Relaxed structures from a DFT study of the reaction O-SiH2(NHtBu)* + H2O → O-SiH2(OH)* + tBuNH2 (co-reactant's ligand exchange; following O-H* + SiH2(NHtBu)2 → O-SiH2(NHtBu)* + tBuNH2; the grafted Si is bonded to two O of the surface) on hydroxylated monoclinic HfO2(-111), with 2.3 terminal OH and 2.3 bridging OH per nm²

They can include metastable forms and reference structures, such as a clean host or a free molecule. Learned potentials proposed many of the starting structures, and made any amorphous part.

A slab (C4H23Hf36NO78Si), relaxed in r2SCAN+rVV10 with the first 45 atoms held:
143
Lattice="11.8704 0 0 -4.9449 11.0328 0 0 0 27.5" pbc="T T F"
H 5.751 0.775 6.004
H 0.148 4.439 6
H 6.411 8.122 6.001
O 6.536 0.742 6.556
O 0.933 4.409 6.553
O 7.196 8.091 6.554
H 7.313 2.317 6.789
H 1.708 5.995 6.787
H -3.897 9.674 6.787
O 7.827 3.063 7.194
O 2.221 6.74 7.193
O -3.384 10.418 7.194
O 10.59 0.437 7.717
O 4.985 4.115 7.717
O -0.62 7.793 7.717
O 4.18 0.523 7.891
O -1.425 4.201 7.891
O 4.84 7.878 7.891
O 1.743 1.992 8.309
Hf 9.5 2.307 8.263
O 8.008 5.67 8.308
Hf 3.895 5.984 8.263
O 2.403 9.348 8.307
Hf -1.71 9.662 8.263
Hf 6.26 0.164 8.485
O 8.253 0.694 8.528
Hf 3.756 2.563 8.468
Hf 0.655 3.841 8.484
O 2.648 4.372 8.528
Hf -1.849 6.241 8.467
Hf 6.92 7.519 8.484
O -2.957 8.05 8.527
Hf 4.416 9.918 8.467
Hf 0.508 0.409 8.787
Hf 6.774 4.087 8.787
Hf 1.168 7.764 8.787
O 5.817 2.115 9.188
O 0.213 5.793 9.187
O 6.478 9.47 9.187
O -0.555 2.245 9.378
O 5.71 5.923 9.378
O 0.105 9.6 9.378
O 8.502 3.201 9.728
O 2.897 6.879 9.728
O -2.708 10.556 9.728
O 3.701 2.767 10.433
O -1.907 6.446 10.433
O 4.36 10.12 10.436
O 6.613 0.149 10.795
O 1.008 3.828 10.783
O 7.276 7.506 10.791
O 0.205 0.297 10.939
O 6.469 3.974 10.937
O 0.863 7.66 10.945
Hf 5.494 1.976 11.294
Hf -0.11 5.654 11.291
Hf 6.15 9.333 11.292
Hf -0.27 2.277 11.538
Hf 5.997 5.953 11.546
O 4.222 0.415 11.605
O -1.383 4.088 11.605
O 4.888 7.768 11.618
Hf 0.388 9.64 11.593
O 9.624 1.676 11.677
Hf 8.512 3.488 11.75
O 4.023 5.361 11.676
O -1.586 9.035 11.698
Hf 2.903 7.178 11.751
Hf -2.687 10.856 11.751
Hf 8.358 0.115 11.989
Hf 2.758 3.803 11.977
Hf -2.846 7.463 11.984
O 1.769 1.8 12.341
O 8.032 5.461 12.349
O 2.432 9.151 12.358
O 7.23 1.948 12.515
O 1.631 5.635 12.495
O -3.969 9.311 12.51
O 4.557 2.999 12.848
O -1.064 6.661 12.843
O 5.216 10.35 12.85
O -0.281 2.544 13.567
O 5.986 6.21 13.581
O 0.394 9.936 13.619
O 8.804 3.517 13.919
O 3.202 7.199 13.919
O -2.396 10.912 13.941
O 2.427 3.68 14.062
O -3.209 7.308 14.078
O 3.096 11.019 14.084
Hf 1.466 1.696 14.484
Hf 7.743 5.348 14.502
Hf 2.111 9.043 14.508
O 0.002 5.053 14.742
Hf -3.605 9.29 14.732
O 5.591 1.401 14.837
Hf 7.591 1.92 14.806
Hf 4.497 3.228 14.806
Hf 1.987 5.606 14.804
Hf -1.108 6.869 14.802
O 6.274 8.745 14.78
Hf 5.159 10.564 14.81
O 0.25 0.096 14.995
Hf -1.258 3.462 15.039
O 6.515 3.772 15.014
Hf 5 7.15 15.032
O 0.905 7.439 15.005
O -1.523 8.884 15.219
Hf -0.629 10.846 15.191
O 9.684 1.566 15.4
O 4.064 5.255 15.419
O 3.234 1.728 15.545
O -2.344 5.324 15.574
O 3.929 9.018 15.565
O 0.421 2.705 16.103
O 6.687 6.383 16.113
O 1.134 10.051 16.117
H 0.94 3.46 16.49
H 7.213 7.092 16.528
H 1.674 10.785 16.509
O 7.411 1.299 16.742
O 1.712 4.995 16.731
O -3.666 8.835 16.737
H 2.482 0.178 17.249
H 8.248 1.254 17.212
H 2.512 4.96 17.262
N -1.664 10.609 17.467
H 5.39 1.388 17.574
H -1.322 7.916 17.553
Si -2.372 8.964 17.698
H 3.857 2.237 17.912
C 4.591 1.53 18.303
H 0.719 9.991 18.525
C 3.911 0.223 18.695
H -2.839 8.843 19.103
H 5.051 1.972 19.19
H 2.077 1.223 19.283
C -0.016 10.281 19.277
C 2.824 0.554 19.722
H -0.499 9.377 19.656
H -2.627 10.698 20.092
H 0.503 10.751 20.114
H 3.272 1.071 20.573

A slab (C4H23Hf36NO78Si), relaxed in r2SCAN+rVV10 with the first 45 atoms held:
143
Lattice="11.8704 0 0 -4.9449 11.0328 0 0 0 27.5" pbc="T T F"
H 5.751 0.775 6.004
H 0.148 4.439 6
H 6.411 8.122 6.001
O 6.536 0.742 6.556
O 0.933 4.409 6.553
O 7.196 8.091 6.554
H 7.313 2.317 6.789
H 1.708 5.995 6.787
H -3.897 9.674 6.787
O 7.827 3.063 7.194
O 2.221 6.74 7.193
O -3.384 10.418 7.194
O 10.59 0.437 7.717
O 4.985 4.115 7.717
O -0.62 7.793 7.717
O 4.18 0.523 7.891
O -1.425 4.201 7.891
O 4.84 7.878 7.891
O 1.743 1.992 8.309
Hf 9.5 2.307 8.263
O 8.008 5.67 8.308
Hf 3.895 5.984 8.263
O 2.403 9.348 8.307
Hf -1.71 9.662 8.263
Hf 6.26 0.164 8.485
O 8.253 0.694 8.528
Hf 3.756 2.563 8.468
Hf 0.655 3.841 8.484
O 2.648 4.372 8.528
Hf -1.849 6.241 8.467
Hf 6.92 7.519 8.484
O -2.957 8.05 8.527
Hf 4.416 9.918 8.467
Hf 0.508 0.409 8.787
Hf 6.774 4.087 8.787
Hf 1.168 7.764 8.787
O 5.817 2.115 9.188
O 0.213 5.793 9.187
O 6.478 9.47 9.187
O -0.555 2.245 9.378
O 5.71 5.923 9.378
O 0.105 9.6 9.378
O 8.502 3.201 9.728
O 2.897 6.879 9.728
O -2.708 10.556 9.728
O 3.701 2.773 10.435
O -1.906 6.443 10.431
O 4.361 10.122 10.436
O 6.613 0.15 10.795
O 1.011 3.827 10.784
O 7.275 7.506 10.789
O 0.206 0.297 10.939
O 6.468 3.974 10.938
O 0.864 7.66 10.945
Hf 5.492 1.977 11.295
Hf -0.107 5.652 11.289
Hf 6.149 9.332 11.292
Hf -0.269 2.277 11.538
Hf 5.996 5.954 11.547
O 4.222 0.414 11.603
O -1.381 4.087 11.606
O 4.886 7.769 11.613
Hf 0.389 9.641 11.593
O 9.625 1.676 11.678
Hf 8.511 3.488 11.749
O 4.023 5.362 11.684
O -1.585 9.034 11.698
Hf -2.686 10.854 11.749
Hf 2.902 7.178 11.752
Hf 8.358 0.115 11.989
Hf 2.757 3.804 11.986
Hf -2.847 7.462 11.98
O 1.772 1.798 12.341
O 8.033 5.46 12.347
O 2.433 9.153 12.356
O 7.231 1.95 12.515
O 1.63 5.636 12.499
O -3.97 9.31 12.509
O -1.064 6.657 12.837
O 4.549 2.994 12.852
O 5.217 10.35 12.85
O -0.277 2.541 13.569
O 5.999 6.23 13.577
O 0.396 9.937 13.618
O 8.811 3.518 13.917
O 3.2 7.212 13.922
O -2.395 10.909 13.936
O 2.411 3.674 14.078
O -3.206 7.309 14.073
O 3.1 11.022 14.084
Hf 1.475 1.688 14.478
Hf 7.742 5.35 14.501
Hf 2.114 9.046 14.508
Hf -3.605 9.288 14.73
O 5.598 1.397 14.843
Hf 7.594 1.92 14.809
Hf 4.497 3.225 14.811
O 0.002 5.056 14.765
Hf 2.005 5.614 14.818
Hf -1.109 6.872 14.791
O 6.277 8.747 14.784
Hf 5.162 10.564 14.811
O 0.254 0.096 15.001
Hf -1.259 3.464 15.03
O 6.52 3.77 15.006
Hf 5.002 7.148 15.036
O 0.901 7.443 15
O -1.522 8.885 15.217
Hf -0.625 10.846 15.193
O 9.692 1.57 15.406
O 4.082 5.238 15.353
O 3.235 1.716 15.546
O -2.345 5.327 15.576
O 3.933 9.022 15.566
O 0.434 2.707 16.114
O 6.688 6.38 16.112
O 1.137 10.048 16.119
H 0.984 3.423 16.497
H 7.213 7.087 16.531
H 1.676 10.782 16.511
O 7.417 1.295 16.743
O -3.658 8.82 16.735
O 1.829 5.191 16.788
H 8.254 1.25 17.213
H 2.49 0.159 17.251
H 1.069 5.501 17.285
H -1.305 7.894 17.527
N -1.653 10.591 17.466
H 5.388 1.378 17.578
Si -2.357 8.944 17.686
H 3.857 2.227 17.931
C 4.593 1.515 18.311
H 0.734 9.98 18.524
C 3.918 0.203 18.697
H -2.809 8.805 19.093
H 5.057 1.952 19.198
H 2.081 1.192 19.29
C -0.005 10.262 19.275
H -0.485 9.354 19.649
C 2.829 0.524 19.725
H -2.617 10.663 20.091
H 0.509 10.729 20.116
H 3.274 1.04 20.579

A slab (C4H23Hf36NO78Si), relaxed in r2SCAN+rVV10 with the first 45 atoms held:
143
Lattice="11.8704 0 0 -4.9449 11.0328 0 0 0 27.5" pbc="T T F"
H 5.751 0.775 6.004
H 0.148 4.439 6
H 6.411 8.122 6.001
O 6.536 0.742 6.556
O 0.933 4.409 6.553
O 7.196 8.091 6.554
H 7.313 2.317 6.789
H 1.708 5.995 6.787
H -3.897 9.674 6.787
O 7.827 3.063 7.194
O 2.221 6.74 7.193
O -3.384 10.418 7.194
O 10.59 0.437 7.717
O 4.985 4.115 7.717
O -0.62 7.793 7.717
O 4.18 0.523 7.891
O -1.425 4.201 7.891
O 4.84 7.878 7.891
O 1.743 1.992 8.309
Hf 9.5 2.307 8.263
O 8.008 5.67 8.308
Hf 3.895 5.984 8.263
O 2.403 9.348 8.307
Hf -1.71 9.662 8.263
Hf 6.26 0.164 8.485
O 8.253 0.694 8.528
Hf 3.756 2.563 8.468
Hf 0.655 3.841 8.484
O 2.648 4.372 8.528
Hf -1.849 6.241 8.467
Hf 6.92 7.519 8.484
O -2.957 8.05 8.527
Hf 4.416 9.918 8.467
Hf 0.508 0.409 8.787
Hf 6.774 4.087 8.787
Hf 1.168 7.764 8.787
O 5.817 2.115 9.188
O 0.213 5.793 9.187
O 6.478 9.47 9.187
O -0.555 2.245 9.378
O 5.71 5.923 9.378
O 0.105 9.6 9.378
O 8.502 3.201 9.728
O 2.897 6.879 9.728
O -2.708 10.556 9.728
O 3.699 2.767 10.434
O -1.903 6.449 10.435
O 4.356 10.112 10.433
O 6.613 0.144 10.786
O 1.01 3.83 10.787
O 7.272 7.51 10.8
O 0.207 0.297 10.939
O 6.468 3.98 10.943
O 0.864 7.652 10.938
Hf 5.494 1.979 11.295
Hf -0.112 5.657 11.296
Hf 6.147 9.334 11.302
Hf -0.267 2.278 11.54
Hf 0.39 9.63 11.543
O 4.225 0.413 11.61
O -1.381 4.093 11.61
Hf 5.992 5.962 11.587
O 4.885 7.766 11.621
O 9.626 1.679 11.666
Hf 8.511 3.491 11.741
O 4.021 5.356 11.681
O -1.589 9.038 11.672
Hf -2.696 10.854 11.748
Hf 2.914 7.168 11.758
Hf 8.365 0.117 11.981
Hf 2.759 3.794 11.981
Hf -2.849 7.474 11.983
O 1.775 1.796 12.348
O 8.039 5.473 12.338
O 2.424 9.139 12.356
O 7.235 1.951 12.497
O 1.635 5.632 12.512
O -3.973 9.309 12.526
O 4.552 3.002 12.847
O -1.056 6.687 12.847
O 5.207 10.358 12.842
O -0.274 2.542 13.563
O 5.976 6.208 13.628
O 0.366 9.885 13.576
O 8.807 3.509 13.903
O -2.393 10.883 13.914
O 3.222 7.19 13.956
O 2.436 3.66 14.077
O -3.188 7.33 14.089
O 3.073 11.023 14.066
Hf 1.472 1.684 14.5
Hf 7.74 5.329 14.466
Hf 2.117 9.026 14.492
O 5.59 1.381 14.749
O -0.004 5.064 14.72
Hf 7.586 1.919 14.794
Hf 4.495 3.209 14.812
Hf 1.994 5.594 14.798
Hf -1.112 6.879 14.809
O 6.241 8.736 14.761
Hf -3.607 9.288 14.769
Hf 5.138 10.586 14.818
O 0.251 0.093 14.926
Hf -1.254 3.468 15.025
O 6.509 3.753 14.995
O 0.904 7.437 15.025
Hf -0.603 10.817 15.044
Hf 5.001 7.178 15.18
O 9.657 1.571 15.397
O -1.577 8.911 15.388
O 4.059 5.229 15.462
O 3.881 9.056 15.527
O 3.259 1.662 15.576
O -2.331 5.325 15.555
O 0.404 2.689 16.086
O 6.815 6.304 16.086
O 1.073 10.055 16.102
H 0.923 3.458 16.471
H 7.396 6.988 16.461
H 1.589 10.814 16.487
O 7.316 1.312 16.728
O 1.654 4.908 16.701
O -3.978 8.92 16.786
H 5.762 10.404 16.984
H 8.123 1.264 17.247
H 2.445 4.825 17.237
H 2.736 7.35 17.374
Si 6.556 9.279 17.595
N 5.401 7.925 17.663
H 3.359 9.747 17.771
H 5.906 7.066 17.876
H 3.644 6.055 18.192
C 3.213 7.052 18.311
C 4.304 8.034 18.702
C 3.724 9.446 18.751
H 6.877 9.761 18.96
H 2.429 7.003 19.069
H 4.454 10.177 19.109
H 2.884 9.459 19.448
H 5.261 6.626 20.051
C 4.868 7.646 20.07
H 5.671 8.319 20.376
H 4.082 7.688 20.827

A slab (C4H23Hf36NO78Si), relaxed in r2SCAN+rVV10 with the first 45 atoms held:
143
Lattice="11.8704 0 0 -4.9449 11.0328 0 0 0 27.5" pbc="T T F"
H 5.751 0.775 6.004
H 0.148 4.439 6
H 6.411 8.122 6.001
O 6.536 0.742 6.556
O 0.933 4.409 6.553
O 7.196 8.091 6.554
H 7.313 2.317 6.789
H 1.708 5.995 6.787
H -3.897 9.674 6.787
O 7.827 3.063 7.194
O 2.221 6.74 7.193
O -3.384 10.418 7.194
O 10.59 0.437 7.717
O 4.985 4.115 7.717
O -0.62 7.793 7.717
O 4.18 0.523 7.891
O -1.425 4.201 7.891
O 4.84 7.878 7.891
O 1.743 1.992 8.309
Hf 9.5 2.307 8.263
O 8.008 5.67 8.308
Hf 3.895 5.984 8.263
O 2.403 9.348 8.307
Hf -1.71 9.662 8.263
Hf 6.26 0.164 8.485
O 8.253 0.694 8.528
Hf 3.756 2.563 8.468
Hf 0.655 3.841 8.484
O 2.648 4.372 8.528
Hf -1.849 6.241 8.467
Hf 6.92 7.519 8.484
O -2.957 8.05 8.527
Hf 4.416 9.918 8.467
Hf 0.508 0.409 8.787
Hf 6.774 4.087 8.787
Hf 1.168 7.764 8.787
O 5.817 2.116 9.188
O 0.213 5.793 9.187
O 6.478 9.47 9.187
O -0.556 2.245 9.378
O 5.71 5.923 9.378
O 0.104 9.6 9.378
O 8.502 3.201 9.728
O 2.897 6.879 9.728
O -2.708 10.556 9.728
O 3.697 2.763 10.431
O -1.908 6.453 10.438
O 4.363 10.125 10.433
O 6.61 0.143 10.787
O 1.008 3.826 10.787
O 7.285 7.505 10.799
O 0.208 0.295 10.942
O 6.472 3.981 10.937
O 0.865 7.66 10.945
Hf 5.493 1.976 11.29
Hf -0.125 5.663 11.311
Hf 6.155 9.329 11.29
Hf -0.267 2.278 11.541
Hf 6 5.963 11.538
O 4.223 0.415 11.623
O -1.385 4.082 11.598
O 4.882 7.772 11.597
Hf 0.391 9.635 11.58
O 9.63 1.671 11.68
Hf 8.514 3.485 11.749
O 4.022 5.367 11.676
Hf 2.902 7.18 11.747
O -1.585 9.035 11.697
Hf -2.691 10.849 11.75
Hf 8.358 0.114 11.982
Hf 2.756 3.807 11.97
Hf -2.82 7.456 12.018
O 1.775 1.792 12.352
O 8.035 5.465 12.362
O 2.431 9.156 12.358
O 7.23 1.944 12.495
O 1.629 5.636 12.503
O -3.972 9.305 12.515
O 4.557 3.017 12.832
O -1.065 6.636 12.878
O 5.203 10.332 12.855
O -0.27 2.561 13.571
O 5.996 6.265 13.569
O 0.374 9.896 13.609
O 8.808 3.484 13.898
O 3.208 7.205 13.909
O -2.39 10.888 13.954
O 2.43 3.686 14.058
O -3.162 7.341 14.135
O 3.092 11.031 14.085
Hf 1.48 1.7 14.495
Hf 7.733 5.349 14.483
Hf 2.1 9.038 14.507
O 5.608 1.433 14.759
Hf 7.599 1.934 14.806
Hf 4.502 3.254 14.786
O 0.008 5.046 14.826
Hf 1.999 5.613 14.795
O 6.266 8.772 14.826
Hf -3.663 9.322 14.751
Hf 5.131 10.578 14.813
O 0.221 0.122 14.945
Hf -1.117 6.794 14.931
O 6.516 3.793 14.988
Hf 4.993 7.159 15.033
O 0.921 7.43 15.015
Hf -1.262 3.432 15.054
Hf -0.594 10.928 15.113
O 9.672 1.563 15.431
O 4.089 5.272 15.393
O -1.455 8.905 15.39
O 3.269 1.752 15.537
O 9.485 5.241 15.536
O 3.915 9.017 15.564
O 0.44 2.685 16.1
O 6.692 6.393 16.106
O 1.126 10.077 16.098
H 0.966 3.416 16.506
H 7.223 7.09 16.53
H 1.634 10.803 16.537
O 7.323 1.383 16.744
O 1.823 5.01 16.733
O -3.521 8.901 16.72
H -1.383 10.541 16.933
Si -1.925 8.983 17.118
H 2.656 4.947 17.206
H 8.111 1.363 17.294
N -1.11 7.343 17.28
H -0.101 7.528 17.26
H -1.661 4.58 17.661
H 0.057 5.006 17.92
H 8.434 6.143 18.065
C -0.951 5.077 18.328
C -1.363 6.535 18.535
H -1.943 9.356 18.566
C -2.849 6.57 18.881
H -3.209 7.577 19.09
H -0.978 4.551 19.284
H 0.545 7.03 19.433
C -0.519 7.111 19.675
H 8.849 5.957 19.768
H -0.757 8.158 19.857
H -0.695 6.551 20.595

A slab (C4H25Hf36NO79Si), relaxed in r2SCAN+rVV10 with the first 45 atoms held:
146
Lattice="11.8704 0 0 -4.9449 11.0328 0 0 0 27.5" pbc="T T F"
H 5.751 0.775 6.004
H 0.148 4.439 6
H 6.411 8.122 6.001
O 6.536 0.742 6.556
O 0.933 4.409 6.553
O 7.196 8.091 6.554
H 7.313 2.317 6.789
H 1.708 5.995 6.787
H -3.897 9.674 6.787
O 7.827 3.063 7.194
O 2.221 6.74 7.193
O -3.384 10.418 7.194
O 10.59 0.437 7.717
O 4.985 4.115 7.717
O -0.62 7.793 7.717
O 4.18 0.523 7.891
O -1.425 4.201 7.891
O 4.84 7.878 7.891
O 1.743 1.992 8.309
Hf 9.5 2.307 8.263
O 8.008 5.67 8.308
Hf 3.895 5.984 8.263
O 2.403 9.348 8.307
Hf -1.71 9.662 8.263
Hf 6.26 0.164 8.485
O 8.253 0.694 8.528
Hf 3.756 2.563 8.468
Hf 0.655 3.841 8.484
O 2.648 4.372 8.528
Hf -1.849 6.241 8.467
Hf 6.92 7.519 8.484
O -2.957 8.05 8.527
Hf 4.416 9.918 8.467
Hf 0.508 0.409 8.787
Hf 6.774 4.087 8.787
Hf 1.168 7.764 8.787
O 5.817 2.116 9.188
O 0.213 5.793 9.187
O 6.478 9.47 9.187
O -0.556 2.245 9.378
O 5.71 5.923 9.378
O 0.104 9.6 9.378
O 8.502 3.201 9.728
O 2.897 6.879 9.728
O -2.708 10.556 9.728
O 3.697 2.772 10.434
O -1.901 6.459 10.437
O 4.366 10.133 10.432
O 6.609 0.148 10.794
O 1.017 3.827 10.796
O 7.286 7.509 10.791
O 0.206 0.296 10.943
O 6.472 3.983 10.941
O 0.866 7.659 10.948
Hf 5.478 1.988 11.31
Hf -0.117 5.661 11.312
Hf 6.155 9.329 11.288
Hf -0.263 2.283 11.539
Hf 6 5.967 11.533
O 4.218 0.41 11.615
O -1.383 4.084 11.58
O 4.876 7.775 11.571
Hf 0.391 9.64 11.576
O 9.631 1.67 11.682
Hf 8.518 3.489 11.74
O 4.029 5.367 11.698
Hf 2.901 7.178 11.744
O -1.583 9.035 11.699
Hf -2.694 10.848 11.751
Hf 8.358 0.113 11.977
Hf 2.775 3.795 11.998
Hf -2.818 7.461 12.011
O 8.042 5.475 12.343
O 1.77 1.79 12.357
O 2.431 9.159 12.352
O 7.236 1.946 12.5
O 1.633 5.633 12.519
O -3.98 9.301 12.516
O 4.536 2.974 12.863
O -1.067 6.629 12.881
O 5.195 10.317 12.863
O -0.278 2.571 13.571
O 6.024 6.341 13.551
O 0.382 9.908 13.61
O 8.846 3.496 13.875
O 3.207 7.226 13.901
O -2.395 10.871 13.942
O 8.028 0.008 14.091
O 2.43 3.685 14.093
O -3.154 7.355 14.136
Hf 7.745 5.367 14.447
Hf 1.473 1.694 14.491
Hf 2.105 9.041 14.493
Hf 7.605 1.967 14.745
O 5.62 1.435 14.819
O 6.517 3.821 14.788
O 0.007 5.053 14.843
Hf 2 5.622 14.797
Hf -3.661 9.324 14.761
Hf 5.129 10.586 14.818
O 0.213 0.127 14.942
Hf 4.479 3.257 14.887
Hf -1.116 6.799 14.931
O 6.27 8.785 14.878
Hf 4.989 7.177 15.016
O 0.923 7.437 15.015
Hf -1.259 3.439 15.059
Hf -0.602 10.934 15.108
O 9.638 1.567 15.441
O 4.088 5.315 15.382
O -1.444 8.909 15.398
O 3.239 1.701 15.527
O 9.478 5.246 15.538
O 3.907 9.03 15.565
O 0.432 2.679 16.103
O 6.661 6.34 16.117
O 1.13 10.065 16.109
H 0.965 3.409 16.505
H 7.196 7.025 16.556
H 1.624 10.738 16.604
O 1.834 4.987 16.73
O -3.503 8.921 16.732
O 7.277 1.77 16.791
H -1.344 10.54 16.948
H 5.956 2.685 17.138
O 5.157 3.297 17.078
Si -1.906 8.992 17.124
H 5.527 4.187 17.168
H 2.663 4.887 17.205
H 8.062 1.782 17.346
N -1.098 7.346 17.286
H -0.089 7.523 17.26
H -1.638 4.588 17.65
H 0.076 5.011 17.927
H 8.454 6.134 18.052
C -0.935 5.08 18.328
C -1.353 6.537 18.537
H -1.927 9.356 18.576
C -2.841 6.566 18.874
H -3.208 7.572 19.075
H -0.97 4.549 19.281
H 0.547 7.042 19.447
C -0.518 7.112 19.685
H 8.853 5.956 19.762
H -0.767 8.155 19.875
H -0.692 6.543 20.601

A slab (C4H25Hf36NO79Si), relaxed in r2SCAN+rVV10 with the first 45 atoms held:
146
Lattice="11.8704 0 0 -4.9449 11.0328 0 0 0 27.5" pbc="T T F"
H 5.751 0.775 6.004
H 0.148 4.439 6
H 6.411 8.122 6.001
O 6.536 0.742 6.556
O 0.933 4.409 6.553
O 7.196 8.091 6.554
H 7.313 2.317 6.789
H 1.708 5.995 6.787
H -3.897 9.674 6.787
O 7.827 3.063 7.194
O 2.221 6.74 7.193
O -3.384 10.418 7.194
O 10.59 0.437 7.717
O 4.985 4.115 7.717
O -0.62 7.793 7.717
O 4.18 0.523 7.891
O -1.425 4.201 7.891
O 4.84 7.878 7.891
O 1.743 1.992 8.309
Hf 9.5 2.307 8.263
O 8.008 5.67 8.308
Hf 3.895 5.984 8.263
O 2.403 9.348 8.307
Hf -1.71 9.662 8.263
Hf 6.26 0.164 8.485
O 8.253 0.694 8.528
Hf 3.756 2.563 8.468
Hf 0.655 3.841 8.484
O 2.648 4.372 8.528
Hf -1.849 6.241 8.467
Hf 6.92 7.519 8.484
O -2.957 8.05 8.527
Hf 4.416 9.918 8.467
Hf 0.508 0.409 8.787
Hf 6.774 4.087 8.787
Hf 1.168 7.764 8.787
O 5.817 2.116 9.188
O 0.213 5.793 9.187
O 6.478 9.47 9.187
O -0.556 2.245 9.378
O 5.71 5.923 9.378
O 0.104 9.6 9.378
O 8.502 3.201 9.728
O 2.897 6.879 9.728
O -2.708 10.556 9.728
O 3.695 2.774 10.43
O -1.898 6.459 10.438
O 4.365 10.125 10.43
O 6.611 0.149 10.78
O 1.014 3.833 10.793
O 7.285 7.503 10.807
O 0.207 0.295 10.939
O 6.468 3.986 10.942
O 0.864 7.657 10.949
Hf 5.494 1.979 11.283
Hf -0.119 5.66 11.306
Hf 6.155 9.328 11.289
Hf -0.268 2.281 11.537
O 4.217 0.413 11.592
O -1.384 4.08 11.572
Hf 5.995 5.968 11.582
O 4.882 7.771 11.591
Hf 0.391 9.639 11.573
O 9.636 1.676 11.686
Hf 8.511 3.493 11.746
O 4.016 5.366 11.693
Hf 2.91 7.185 11.748
O -1.579 9.023 11.716
Hf -2.688 10.843 11.745
Hf 8.359 0.125 11.97
Hf 2.754 3.803 11.98
Hf -2.825 7.445 12.015
O 1.772 1.784 12.344
O 2.432 9.163 12.341
O 8.04 5.468 12.354
O 7.228 1.955 12.487
O 1.633 5.645 12.526
O -3.973 9.304 12.516
O 4.538 2.992 12.826
O 5.203 10.33 12.845
O -1.076 6.569 12.889
O -0.249 2.612 13.571
O 6.003 6.264 13.612
O 0.381 9.949 13.59
O 8.824 3.489 13.891
O 3.243 7.238 13.927
O -2.381 10.889 13.945
O 8.042 0.027 14.06
O 2.39 3.669 14.076
O -3.149 7.348 14.126
Hf 1.496 1.689 14.476
Hf 7.728 5.354 14.478
Hf 2.11 9.065 14.477
Hf -3.666 9.315 14.738
O 5.621 1.417 14.774
Hf 7.605 1.942 14.806
Hf 4.504 3.236 14.775
Hf 2.05 5.656 14.758
O 0.889 7.47 14.849
Hf 5.132 10.597 14.799
O 0.225 0.12 14.908
Hf -1.098 6.809 14.919
O 6.261 8.776 14.857
O 6.525 3.78 14.993
O 0.081 5.058 15.029
Hf -1.26 3.447 15.051
Hf -0.588 10.925 15.111
Hf 4.981 7.201 15.159
O 4.082 5.189 15.266
O 9.681 1.585 15.432
O -1.466 8.911 15.39
O 3.263 1.736 15.549
O 9.509 5.243 15.53
O 3.901 9.089 15.531
O 0.408 2.588 16.128
O 6.792 6.378 16.105
O 1.117 10.05 16.1
H 7.312 7.087 16.524
H 1.636 10.773 16.535
O 7.344 1.351 16.74
H 0.919 3.174 16.695
O -3.526 8.89 16.717
O 2.2 5.981 16.814
H -1.377 10.529 16.962
Si -1.939 9.003 17.124
H 1.454 6.43 17.218
H 8.145 1.313 17.269
H 3.517 6.558 17.262
O 4.458 6.984 17.305
N -1.036 7.397 17.284
H -0.059 7.707 17.255
H -1.373 4.646 17.596
H 5.055 6.301 17.635
H 0.3 5.087 18.01
H 8.607 6.066 18.057
C -0.74 5.141 18.334
C -1.221 6.581 18.54
H -1.997 9.337 18.583
C -2.709 6.521 18.881
H -3.126 7.507 19.087
H -0.827 4.593 19.274
H 0.653 7.213 19.438
C -0.415 7.205 19.681
H 9.019 5.9 19.767
H -0.73 8.229 19.873
H -0.539 6.624 20.596
